Calculated properties

HNMe2 adsorbed on hydroxylated β-Ga2O3(010), with 5.8 terminal OH and 5.8 bridging OH per nm², molecularly adsorbed at 0.73 per nm² by HSE06-D3//r2SCAN+rVV10 (remark: not checked against measurements) => adsorption energy (negative if bound) -1.18 eV
θ-CuAl2, substitutional tantalum impurity at the aluminum site (Ta(Al)) by DFT-r2SCAN (remark: not checked against measurements) => relaxation volume 0.8 Å³, slope of the formation energy with tensile biaxial strain in the (001) plane 1 meV/%, slope of the formation energy with tensile strain under uniaxial stress along [100] 0 meV/%
reduced-density amorphous InGaZnO4 (ρ = 5.24 g cm⁻³), O atom (neighbours Zn at 1.97 Å (which has 4 O), In at 2.07 Å (6 O), In at 2.14 Å (5 O)), non-defective cell, melt-quench realization 3, spectrum broadened by 1 eV, photon energies calibrated using the experimental ZnO peak by r2SCAN with half a core hole (remark: such values missed their lab check; a learned potential made the glass) => onset of the O K-edge absorption (where the cross-section reaches 0.25 Mb) 530.94 eV, centroid of the O K-edge absorption (over 528 to 548 eV) 538.64 eV, peak energy of the O K-edge absorption (1st of 3 peaks) 532.6 eV, peak energy of the O K-edge absorption (2nd of 3 peaks) 537.7 eV, peak energy of the O K-edge absorption (3rd of 3 peaks) 544.5 eV
amorphous oxide with a metal composition of In:Ga:Zn = 1:3:6, Ga atom (bonded to 4 O at 1.84 to 1.91 Å) (the lower in coupling of 2 such), sample 3, generated by quenching, no defect introduced by r2SCAN with semicore states (remark: such values missed their lab check; a learned potential made the glass) => quadrupole coupling C_Q of ⁷¹Ga -4.9 MHz
C (Fd-3m), (111)[-1-12] shear loading, all other σij = 0 by DFT-r2SCAN => volume change (at 1.4% shear strain) 0.0 %, volume change (at 3.5% shear strain) 0.0 %, volume change (at 7% shear strain) 0.2 %, volume change (at 10.5% shear strain) 0.4 %, volume change (at 14% shear strain) 0.7 %, volume change (at 17.5% shear strain) 1.2 %
amorphous Si3N4 with 4.3 NH2 and 4.3 NH per 100 Å² of surface, reaction RuO4 → RuO4* (in which the surface's Si-N bond parts) at a full inhibitor layer of acetic acid (bound by AcOH + NH2* → C2H3O2* + NH3; 4.3 per nm²), 1.16 nm² surface unit cell by optB88-vdW//r2SCAN+rVV10 (remark: not checked against measurements; from a constrained structure, not a true saddle; its edge-sharing tetrahedra may be unusually reactive; its electronic state is in doubt; one patch of a glass that a learned potential made; the slab has a lower form) => transition-state energy (relative to the separated reactants) 3.56 eV, activation barrier (from the adsorbed state) 4.28 eV, shift of the transition-state energy by the inhibitor (inhibited less uninhibited surface, each at its best site) 3.37 eV
reaction Ir(acac)(CO)2* → Ir(CH3C(O)CC(CH3)O)(CO)2* + H* on Ir(111), acac: acetylacetonate by rev-vdW-DF2 (remark: this method missed its lab check) => activation barrier from the adsorbed reactant 1.02 eV, energy of the transition state relative to the gas-phase reactant -1.97 eV
O vacancy with added N near the amorphous HfO2/amorphous In3GaZn2O8 interface, at a depth of 0.1 Å in amorphous HfO2 from interface 1 by DFT-r2SCAN (remark: one site in one model; a lower structure may be missing; includes a wider rearrangement of the stack; not checked against measurements) => binding energy (positive if bound) relative to a free N atom (Fermi level at the VBM of amorphous In3GaZn2O8) 3.08 eV, binding energy (positive if bound) relative to a free N atom (Fermi level at mid-gap of amorphous In3GaZn2O8) 1.90 eV